Simulation summary

Calculations on Na2ReCl6 (R-3) with r2SCAN+rVV10 yield an electron density of states mass of 7.0 m_e, an effective density of conduction states at 300 K of 4.7e+20 per cm³, a distance to the next conduction band of its spin of 0.02 eV, a hole mass of 3.2 m_e, a hole density of states mass of 3.5 m_e and an effective density of valence states at 300 K of 1.6e+20 per cm³. With r²SCAN, we obtain for YSbO4 (P-1) an electron density of states mass of 0.54 m_e, an effective density of conduction states at 300 K of 1e+19 per cm³, a distance to the next conduction band of 1.55 eV, a hole mass of 12 m_e, a hole density of states mass of 13 m_e and an effective density of valence states at 300 K of 1.1e+21 per cm³. With r²SCAN, we obtain for Ce2SbON (I-4m2) an electron density of states mass of 26 m_e, an effective density of conduction states at 300 K of 3.4e+21 per cm³, a distance to the next conduction band of 0.00 eV, a hole mass of 0.88 m_e, a hole density of states mass of 2.5 m_e and an effective density of valence states at 300 K of 9.6e+19 per cm³. With r2SCAN+rVV10, we obtain for yttrium bismuth selenide (YBiSe3) (P2_1/m) an electron density of states mass of 1.8 m_e, an effective density of conduction states at 300 K of 6.1e+19 per cm³, a distance to the next conduction band of 0.09 eV, a hole mass of 0.66 m_e, a hole density of states mass of 1.4 m_e and an effective density of valence states at 300 K of 4.4e+19 per cm³. Calculations on C16H12Cl4N2 (P2_1/c) with r2SCAN+rVV10 yield an electron density of states mass of 10 m_e, an effective density of conduction states at 300 K of 8e+20 per cm³, a distance to the next conduction band of 0.00 eV, a hole mass of 7.6 m_e, a hole density of states mass of 8.7 m_e and an effective density of valence states at 300 K of 6.5e+20 per cm³. With r²SCAN, we obtain for magnesium zinc oxide (MgZn2O3) (Imm2) an electron density of states mass of 0.27 m_e, an effective density of conduction states at 300 K of 3.6e+18 per cm³, a hole mass of 1.6 m_e, a hole density of states mass of 2.7 m_e, an effective density of valence states at 300 K of 1.1e+20 per cm³ and a distance to the next valence band of 0.02 eV. Calculations on Na2SbBr5 (C2) with r2SCAN+rVV10 yield an electron density of states mass of 3.2 m_e, an effective density of conduction states at 300 K of 1.4e+20 per cm³, a distance to the next conduction band of 1.70 eV, a hole mass of 0.97 m_e, a hole density of states mass of 2.1 m_e and an effective density of valence states at 300 K of 7.4e+19 per cm³. Calculations on C2H5CuO4P (P21/c) with r2SCAN+rVV10 yield an electron density of states mass of 17 m_e, an effective density of conduction states at 300 K of 1.8e+21 per cm³, a distance to the next conduction band of its spin of 0.04 eV, a hole mass of 15 m_e, a hole mass within layers of 11 m_e and a hole density of states mass of 14 m_e. Calculations on yttrium magnesium tin oxide (Y2MgSnO6) (R3) with r²SCAN yield an electron density of states mass of 0.48 m_e, an effective density of conduction states at 300 K of 8.4e+18 per cm³, a distance to the next conduction band of 1.79 eV, a hole mass of 4.2 m_e, a hole density of states mass of 13 m_e and an effective density of valence states at 300 K of 1.1e+21 per cm³. Calculations on cerium cadmium arsenide (CeCd3As3) (Cmcm) with r2SCAN+rVV10 yield an electron density of states mass of 4.5 m_e, an effective density of conduction states at 300 K of 2.4e+20 per cm³, a distance to the next conduction band of its spin of 0.00 eV, a hole density of states mass of 20 m_e, an effective density of valence states at 300 K of 2.2e+21 per cm³ and a distance to the next valence band of its spin of 0.00 eV. With r²SCAN, we obtain for Cu3(SeO3)2Cl2 (P-1) an electron density of states mass of 9.3 m_e, an effective density of conduction states at 300 K of 7.2e+20 per cm³, a distance to the next conduction band of its spin of 0.01 eV, a hole mass of 5.5 m_e, a hole density of states mass of 5.7 m_e and an effective density of valence states at 300 K of 3.4e+20 per cm³. With r2SCAN+rVV10, we obtain for C20H34N2NiO4P2S4 (P-1) an electron density of states mass of 7.7 m_e, an effective density of conduction states at 300 K of 5.3e+20 per cm³, a distance to the next conduction band of its spin of 0.20 eV, a distance to the conduction bottom of the other spin of 0.52 eV, a hole mass of 11 m_e and a hole density of states mass of 4.9 m_e.